[LAK on r2SCAN geometries] amorphous InGaZnO4 of low density (5.24 g/cm³), O atom (bonded to 1 In, 1 Ga and 2 Zn; 3.40 Å from the defect) at interstitial H (charge -1; as a hydroxyl; nearest metals Zn at 2.5 Å, In at 2.7 Å, Zn at 2.7 Å, Ga at 3.0 Å and Zn at 3.2 Å) (remark: such values missed their lab check; a learned potential made the glass; metals trap two of the electrons, and in HSE06 such forms are almost never as stable as charge +1; includes a lasting rearrangement of the glass): ¹⁷O quadrupole coupling C_Q (eQV_zz/h) = 1.90 MHz
[HSE06 on r2SCAN geometries] amorphous In-Ga-Zn oxide (In:Ga:Zn = 1:1:2), O atom (bonded to 3 In and 1 Zn at 1.96 to 2.30 Å), defect-free, quenched sample 5 (remark: such values missed their lab check; a learned potential made the glass): ¹⁷O quadrupole coupling C_Q (eQV_zz/h) = -2.02 MHz
[LAK on r2SCAN geometries] non-crystalline In-Ga oxide of metal composition In:Ga = 1:2, O atom (bonded to 2 In and 1 Ga; to 2 In and 2 Ga without the defect; 2.31 Å from the defect) at an O vacancy holding two H (charge +2; as one H on metal and a hydroxyl; the missing O was bonded to 1 In and 2 Ga; nearest metals Ga at 1.8 Å, In at 2.1 Å, Ga at 2.2 Å, In at 3.3 Å and Ga at 3.6 Å) (remark: such values missed their lab check; a learned potential made the glass; the structure isn't a minimum in HSE06): ¹⁷O quadrupole coupling C_Q (eQV_zz/h) = 4.82 MHz
[r²SCAN] amorphous In-Ga-Zn oxide (In:Ga:Zn = 1:3:2), O atom (bonded to 2 Ga and 1 Zn; 3.46 Å from the defect) at an O vacancy holding one H (charge -1; as H on metal; the missing O was bonded to 3 Ga; nearest metals Ga at 1.4 Å, In at 2.1 Å, Zn at 2.4 Å, Ga at 3.3 Å and Ga at 3.4 Å) (remark: such values missed their lab check; a learned potential made the glass; metals trap two of the electrons, and in HSE06 such forms are almost never as stable as charge +1): ¹⁷O quadrupole coupling C_Q (eQV_zz/h) = 5.62 MHz, η (EFG) = 0.74
[LAK on r2SCAN geometries] non-crystalline Ga-Zn oxide of metal composition Ga:Zn = 1:1, O atom (bonded to 2 Ga and 1 Zn at 1.83 to 1.96 Å), defect-free quenched configuration #1 (remark: such values missed their lab check; a learned potential made the glass): ¹⁷O quadrupole coupling C_Q (eQV_zz/h) = 4.86 MHz
[HSE06 on r2SCAN geometries] In-Ga-Zn oxide (amorphous, 4:1:1 metal atomic ratio), O atom (bonded to 2 In and 1 Ga at 1.82 to 2.08 Å), defect-free quenched configuration #2 (remark: such values missed their lab check; a learned potential made the glass): ¹⁷O quadrupole coupling C_Q (eQV_zz/h) = 4.05 MHz
[HSE06 on r2SCAN geometries] In-Ga-Zn oxide (amorphous, 2:3:1 metal atomic ratio), O atom (bonded to 1 In and 2 Ga; 3.28 Å from the defect) at interstitial H (charge -1; as a hydroxyl; nearest metals Ga at 2.5 Å, In at 2.5 Å, Ga at 2.6 Å, Ga at 3.0 Å and Ga at 3.0 Å) (remark: such values missed their lab check; a learned potential made the glass; it may ionize in a larger cell; metals trap two of the electrons, and in HSE06 such forms are almost never as stable as charge +1): ¹⁷O quadrupole coupling C_Q (eQV_zz/h) = 5.40 MHz
[LAK on r2SCAN geometries] non-crystalline In-Ga oxide of metal composition In:Ga = 1:5, O atom (bonded to 4 Ga at 1.88 to 2.30 Å), defect-free quenched configuration #1 (remark: such values missed their lab check; a learned potential made the glass): ¹⁷O quadrupole coupling C_Q (eQV_zz/h) = -3.88 MHz
[LAK on r2SCAN geometries] In-Ga-Zn oxide (amorphous, 1:2:1 metal atomic ratio), O atom (bonded to 2 In, 1 Ga and 1 Zn; 3.27 Å from the defect) at interstitial H (charge -1; as a hydroxyl; nearest metals Zn at 2.4 Å, Ga at 2.5 Å, Zn at 2.6 Å, Ga at 2.7 Å and Zn at 2.7 Å) (remark: such values missed their lab check; a learned potential made the glass; it may ionize in a larger cell; metals trap two of the electrons, and in HSE06 such forms are almost never as stable as charge +1; the sign means little, as η is near 1): ¹⁷O quadrupole coupling C_Q (eQV_zz/h) = 2.68 MHz
[HSE06 on r2SCAN geometries] glassy Ga₂O₃, O atom (bonded to 3 Ga; 2.87 Å from the defect) at an O vacancy (charge 0; the missing O was bonded to 3 Ga; nearest metals Ga at 1.5 Å, Ga at 1.7 Å, Ga at 2.2 Å, Ga at 3.3 Å and Ga at 3.5 Å) (remark: such values missed their lab check; a learned potential made the glass): ¹⁷O quadrupole coupling C_Q (eQV_zz/h) = 5.18 MHz
[LAK on r2SCAN geometries] In-Ga-Zn oxide (amorphous, 2:1:1 metal atomic ratio), O atom (bonded to 2 In and 2 Ga at 1.89 to 2.40 Å), defect-free quenched configuration #1 (remark: such values missed their lab check; a learned potential made the glass): ¹⁷O quadrupole coupling C_Q (eQV_zz/h) = 3.48 MHz
[LAK on r2SCAN geometries] non-crystalline In-Zn oxide of metal composition In:Zn = 2:1, O atom (bonded to 3 In and 1 Zn; 3.89 Å from the defect) at interstitial H (charge -1; as a hydroxyl; nearest metals In at 2.5 Å, Zn at 2.6 Å, In at 2.7 Å, In at 2.9 Å and In at 2.9 Å) (remark: such values missed their lab check; a learned potential made the glass; it may ionize in a larger cell; metals trap two of the electrons, and in HSE06 such forms are almost never as stable as charge +1; includes a lasting rearrangement of the glass): ¹⁷O quadrupole coupling C_Q (eQV_zz/h) = 3.14 MHz
[LAK on r2SCAN geometries] In-Ga-Zn oxide (amorphous, 1:4:1 metal atomic ratio), O atom (bonded to 3 Ga; 1.70 Å from the defect) at interstitial H (charge -1; as a hydroxyl; nearest metals Ga at 2.4 Å, In at 2.4 Å, Ga at 2.6 Å, Ga at 2.7 Å and Ga at 3.3 Å) (remark: such values missed their lab check; a learned potential made the glass; metals trap two of the electrons, and in HSE06 such forms are almost never as stable as charge +1; includes a lasting rearrangement of the glass; the sign means little, as η is near 1): ¹⁷O quadrupole coupling C_Q (eQV_zz/h) = 2.37 MHz
[r2SCAN with semicore states] amorphous In-Ga-Zn oxide (In:Ga:Zn = 1:3:6), O atom (bonded to 3 Zn at 1.85 to 1.94 Å), defect-free, quenched sample 3 (remark: such values missed their lab check; a learned potential made the glass): ¹⁷O quadrupole coupling C_Q (eQV_zz/h) = 4.73 MHz
[r²SCAN] amorphous Ga-Zn oxide (Ga:Zn = 1:5), O atom (bonded to 1 Ga and 2 Zn at 1.82 to 1.97 Å) (the higher in coupling of 2 such), defect-free, quenched sample 1 (remark: such values missed their lab check; a learned potential made the glass): ¹⁷O quadrupole coupling C_Q (eQV_zz/h) = 5.29 MHz, η (EFG) = 0.25
[HSE06 on r2SCAN geometries] amorphous In-Zn oxide (In:Zn = 1:3), O atom (bonded to 1 In and 3 Zn; 3.63 Å from the defect) at interstitial H (charge -1; as H on metal; nearest metals Zn at 1.6 Å, Zn at 1.9 Å, In at 2.7 Å, Zn at 2.9 Å and Zn at 2.9 Å) (remark: such values missed their lab check; a learned potential made the glass; usually not the lowest form at this charge; includes a lasting rearrangement of the glass): ¹⁷O quadrupole coupling C_Q (eQV_zz/h) = 3.60 MHz
[r²SCAN] In-Ga-Zn oxide (amorphous, 1:1:4 metal atomic ratio), O atom (bonded to 1 In and 3 Zn; 3.00 Å from the defect) at an O vacancy holding one H (charge -1; as H on metal; the missing O was bonded to 1 In, 1 Ga and 2 Zn; nearest metals Zn at 1.6 Å, In at 1.6 Å, Zn at 2.1 Å, Zn at 2.4 Å and Ga at 2.9 Å) (remark: such values missed their lab check; a learned potential made the glass; it may ionize in a larger cell; metals trap two of the electrons, and in HSE06 such forms are almost never as stable as charge +1): ¹⁷O quadrupole coupling C_Q (eQV_zz/h) = -0.99 MHz, η (EFG) = 0.21
[LAK on r2SCAN geometries] In-Ga-Zn oxide (amorphous, 5:1:3 metal atomic ratio), O atom (bonded to 2 In and 2 Zn; 2.77 Å from the defect) at interstitial H (charge -1; as H on metal; nearest metals In at 1.8 Å, In at 2.3 Å, In at 2.4 Å, Zn at 2.7 Å and In at 3.4 Å) (remark: such values missed their lab check; a learned potential made the glass; usually not the lowest form at this charge; includes a lasting rearrangement of the glass): ¹⁷O quadrupole coupling C_Q (eQV_zz/h) = 3.35 MHz
[r²SCAN] non-crystalline Ga-Zn oxide of metal composition Ga:Zn = 1:2, O atom (bonded to 1 Ga and 3 Zn; 3.95 Å from the defect) at interstitial H (charge -1; as H on metal; nearest metals Zn at 1.6 Å, Zn at 1.8 Å, Ga at 2.8 Å, Ga at 2.9 Å and Ga at 3.1 Å) (remark: such values missed their lab check; a learned potential made the glass; usually not the lowest form at this charge): ¹⁷O quadrupole coupling C_Q (eQV_zz/h) = -2.87 MHz, η (EFG) = 0.66
[HSE06 on r2SCAN geometries] non-crystalline In-Zn oxide of metal composition In:Zn = 1:1, O atom (bonded to 4 In; 3.94 Å from the defect) at interstitial H (charge -1; as H on metal; nearest metals In at 1.8 Å, In at 2.0 Å, In at 2.9 Å, In at 2.9 Å and In at 3.0 Å) (remark: such values missed their lab check; a learned potential made the glass; usually not the lowest form at this charge): ¹⁷O quadrupole coupling C_Q (eQV_zz/h) = -1.76 MHz
[r²SCAN] In-Ga-Zn oxide (amorphous, 4:2:3 metal atomic ratio), O atom (neighbours Ga at 1.98 Å (which has 6 O), In at 2.06 Å (5 O), In at 2.09 Å (5 O); 3.71 Å from the defect) at an O vacancy holding one H (charge +1; as H on metal; the missing O was bonded to 1 In, 1 Ga and 2 Zn; nearest metals Zn at 1.9 Å, Zn at 2.0 Å, Ga at 2.9 Å, Ga at 3.0 Å and In at 3.7 Å) (remark: such values missed their lab check; a learned potential made the glass; includes a lasting rearrangement of the glass): ¹⁷O quadrupole coupling C_Q (eQV_zz/h) = 5.64 MHz, η (EFG) = 0.73
[HSE06 on r2SCAN geometries] non-crystalline In-Zn oxide of metal composition In:Zn = 5:1, O atom (bonded to 3 In and 1 Zn at 2.13 to 2.19 Å), defect-free quenched configuration #2 (remark: such values missed their lab check; a learned potential made the glass): ¹⁷O quadrupole coupling C_Q (eQV_zz/h) = 3.30 MHz
[r²SCAN] non-crystalline Ga-Zn oxide of metal composition Ga:Zn = 2:1, O atom (neighbours Ga at 1.78 Å (which has 4 O), Zn at 1.91 Å (4 O), Zn at 1.93 Å (4 O); 2.27 Å from the defect) at an O vacancy holding one H (charge +1; as H on metal; the missing O was bonded to 2 Ga and 1 Zn; nearest metals Ga at 1.8 Å, Zn at 2.0 Å, Ga at 2.5 Å, Zn at 3.1 Å and Ga at 3.3 Å) (remark: such values missed their lab check; a learned potential made the glass): ¹⁷O quadrupole coupling C_Q (eQV_zz/h) = 4.98 MHz, η (EFG) = 0.52
[LAK on r2SCAN geometries] amorphous In-Ga-Zn oxide (In:Ga:Zn = 3:1:2), O atom (bonded to 3 In and 1 Zn; 3.29 Å from the defect) at interstitial H (charge +1; as a hydroxyl; nearest metals Zn at 2.5 Å, In at 2.5 Å, Zn at 2.7 Å, In at 2.8 Å and Ga at 3.5 Å) (remark: such values missed their lab check; a learned potential made the glass; includes a lasting rearrangement of the glass): ¹⁷O quadrupole coupling C_Q (eQV_zz/h) = 2.75 MHz
[HSE06 on r2SCAN geometries] In-Ga-Zn oxide (amorphous, 2:1:2 metal atomic ratio), O atom (bonded to 3 In and 1 Ga at 1.89 to 2.28 Å), defect-free quenched configuration #3 (remark: such values missed their lab check; a learned potential made the glass): ¹⁷O quadrupole coupling C_Q (eQV_zz/h) = 2.20 MHz
[r2SCAN with semicore states] In-Ga-Zn oxide (amorphous, 2:2:1 metal atomic ratio), O atom (bonded to 2 In and 1 Ga at 1.83 to 2.12 Å), defect-free quenched configuration #3 (remark: such values missed their lab check; a learned potential made the glass): ¹⁷O quadrupole coupling C_Q (eQV_zz/h) = 3.99 MHz
[r²SCAN] non-crystalline In-Ga oxide of metal composition In:Ga = 1:1, O atom (bonded to 2 In and 1 Ga; to 3 In and 1 Ga without the defect; 2.85 Å from the defect) at interstitial H (charge -1; as a hydroxyl; nearest metals Ga at 2.5 Å, In at 2.6 Å, In at 2.8 Å, In at 2.9 Å and In at 3.0 Å) (remark: such values missed their lab check; a learned potential made the glass; metals trap two of the electrons, and in HSE06 such forms are almost never as stable as charge +1; includes a lasting rearrangement of the glass): ¹⁷O quadrupole coupling C_Q (eQV_zz/h) = 5.52 MHz, η (EFG) = 0.55
[r²SCAN] In-Ga-Zn oxide (amorphous, 10:1:1 metal atomic ratio), O atom (bonded to 3 In at 2.02 to 2.13 Å), defect-free quenched configuration #2 (remark: such values missed their lab check; a learned potential made the glass): ¹⁷O quadrupole coupling C_Q (eQV_zz/h) = 4.55 MHz, η (EFG) = 0.10
[r2SCAN with semicore states] amorphous In-Ga-Zn oxide (In:Ga:Zn = 3:1:1), O atom (bonded to 2 In and 1 Ga at 1.84 to 2.17 Å), defect-free, quenched sample 4 (remark: such values missed their lab check; a learned potential made the glass; the sign means little, as η is near 1): ¹⁷O quadrupole coupling C_Q (eQV_zz/h) = -2.65 MHz
[HSE06 on r2SCAN geometries] non-crystalline In-Ga oxide of metal composition In:Ga = 2:1, O atom (bonded to 2 In and 2 Ga at 1.87 to 2.62 Å), defect-free quenched configuration #2 (remark: such values missed their lab check; a learned potential made the glass): ¹⁷O quadrupole coupling C_Q (eQV_zz/h) = -3.20 MHz
[r²SCAN] non-crystalline In-Ga oxide of metal composition In:Ga = 3:1, O atom (bonded to 3 In and 1 Ga at 1.90 to 2.30 Å), defect-free quenched configuration #2 (remark: such values missed their lab check; a learned potential made the glass; the sign means little, as η is near 1): ¹⁷O quadrupole coupling C_Q (eQV_zz/h) = -2.01 MHz, η (EFG) = 0.95
[LAK on r2SCAN geometries] glassy In₂O₃, O atom (bonded to 4 In; 3.54 Å from the defect) at interstitial H (charge -1; as a hydroxyl; nearest metals In at 2.7 Å, In at 2.7 Å, In at 2.8 Å, In at 3.0 Å and In at 3.1 Å) (remark: such values missed their lab check; a learned potential made the glass; it may ionize in a larger cell; metals trap two of the electrons, and in HSE06 such forms are almost never as stable as charge +1): ¹⁷O quadrupole coupling C_Q (eQV_zz/h) = 2.16 MHz